r²SCAN+U run on CaFe3Si4O12 (C2) finished: mass density = 3.80 g/cm3, energy above the convex hull of competing phases = 7 meV atom⁻¹
r²SCAN+rVV10 run on CaLa2Sb2 (P4/mbm) finished: mass density = 5.79 g/cm3, energy above the convex hull of competing phases = -8 meV atom⁻¹, E_coh per atom = 4.52 eV atom⁻¹, Fermi-level density of states = 0.30 per eV per atom
DFT (r2SCAN) run on orthorhombic intermetallic Sc2Pt3Ga5 (Cmc21, No. 36) finished: mass density = 10.09 g/cm3, energy above the convex hull of competing phases = 18 meV atom⁻¹, E_coh per atom = 4.83 eV atom⁻¹, Fermi-level density of states = 0.39 per eV per atom
r²SCAN+rVV10 run on breyite (CaSiO3) (P-1) finished: mass density = 3.12 g/cm3, energy above the convex hull of competing phases = 8 meV atom⁻¹, E_coh per atom = 6.43 eV atom⁻¹; vs lab value: density 2.9 g/cm³ (wollastonite, specific gravity)
DFT (r2SCAN) run on RbDyO2 (R-3m) finished: mass density = 6.81 g/cm3, energy above the convex hull of competing phases = -110 meV atom⁻¹
r²SCAN+rVV10 run on Ba3Sn2O7 (I4/mmm) finished: mass density = 6.89 g/cm3, energy above the convex hull of competing phases = -1 meV atom⁻¹, E_coh per atom = 5.44 eV atom⁻¹
r²SCAN+U run on triclinic Fe19Si12O48 (P-1, No. 2) finished: mass density = 4.13 g/cm3, energy above the convex hull of competing phases = 41 meV atom⁻¹
DFT (r2SCAN) run on orthorhombic intermetallic Tb3Ag3Ga8 (Immm, No. 71) finished: mass density = 8.57 g/cm3, energy above the convex hull of competing phases = -1 meV atom⁻¹, Fermi-level density of states = 0.20 per eV per atom